r2SCAN gives nitrogen incorporated on the selenium sublattice next to hydrogen at an interstitial site in ZnSe (charge 0, C3v symmetry, local vibrational mode: the highest of 4, mainly a stretch of N-H) a mode kinetic energy fraction on the defect H of 0.94, a mode kinetic energy fraction on the defect N of 0.06 and a vibration angle of the defect's H atom from a ⟨111⟩ direction of 0 deg.
r2SCAN gives indium incorporated on the tin sublattice next to hydrogen at an interstitial site in rutile SnO₂ (P4₂/mnm, tetragonal) (charge 0, C1 symmetry, local vibrational mode: the 3rd highest of 3, a bend or wag of H across its bond to O) (remark: may lie within the host's longitudinal optical band) a mode kinetic energy fraction on the defect H of 0.81, a fraction of the mode's kinetic energy on one O atom 0.98 Å from the defect H atom of 0.10 and a vibration angle of the defect's H atom with respect to the c-axis of 9 deg.
DD-PBE0 predicts that H interstitial in 1:3:2 (In:Ga:Zn) amorphous In-Ga-Zn oxide (EF = E_CBM, μ = ½E(H₂)) (remark: a learned potential made the glass; not checked against measurements) has a standard deviation across samples of the minimum formation energy over all sites, charge +1 of 0.17 eV and a s.d. across samples of the lowest-energy-site defect formation energy (charge state -1, hydride-only data for charge state -1) of 0.14 eV.
PBEsol ΔSCF on HSE06 geometries gives a C atom (bonded to 4 Si at 1.88 to 1.89 Å; 6.8 Å into the 4H-SiC from the interface) in a stack of SiO₂/4H-SiC(112̄0) (remark: atoms' shifts narrowly missed their lab check; one small model of the interface) a C 1s XPS peak shift toward higher binding energy from the average position inside the 4H-SiC of 0.00 eV, an initial-state C 1s core-level BE shift with the mean line inside the 4H-SiC taken as zero of 0.00 eV and a final-state (relaxation) component of the C 1s chemical shift referenced to the mean peak position inside the 4H-SiC of 0.00 eV.
r2SCAN-D4//rev-vdW-DF2 gives the sublimation Al2Br6(s) → Al2Br6(g) (molecular crystal, space group P21/c, 2 formula units per primitive cell) (remark: the same calculation in rev-vdW-DF2 missed its lab check on differences between like compounds) an electronic sublimation energy (no vibrational corrections) of 79.9 kJ mol⁻¹, a latent heat of sublimation at 298 K of 75.1 kJ mol⁻¹ and a D4 term of the sublimation energy excluding zero-point and thermal effects of 50.7 kJ mol⁻¹.
r2SCAN gives a Ga atom (bonded to 5 O at 1.85 to 2.04 Å) in amorphous oxide with a metal composition of In:Ga:Zn = 1:4:1 (quenched structure 2, no defects) (remark: such values missed their lab check; a learned potential made the glass) a nuclear quadrupole coupling constant C_Q of ⁷¹Ga of -8.9 MHz and an asymmetry ηQ of the quadrupole coupling tensor of 0.30.
PBEsol gives La3Pd5Si (Imma) (r2SCAN structure, axes a < c < b) a ρ₀λ product along a (constant mean free path approximation) of 23.9 ×10⁻¹⁶ Ω m², a ρ₀λ product along b (constant mean free path approximation) of 31.1 ×10⁻¹⁶ Ω m², a ρ₀λ product along c (constant mean free path approximation) of 28.4 ×10⁻¹⁶ Ω m² and a resistivity scaling figure of merit ρλ (constant-λ approximation, from orientation-averaged σ) of 27.5 ×10⁻¹⁶ Ω m².
PBEsol predicts that N atoms randomly occupying interstitial sites in cubic RhAl (Pm3̄m, cubic) (defect-to-lattice-site ratio 2.8:100) has a root mean square deviation (RMSD) of atomic positions from the lattice sites of 0.10 angstrom, a largest principal strain against the perfect crystal at equal volume (in any cell, uncertain by up to 2 points) of 1.3 %, an average number of aluminum atoms coordinating an interstitial of 2 and an average number of rhodium atoms coordinating an interstitial of 2.7.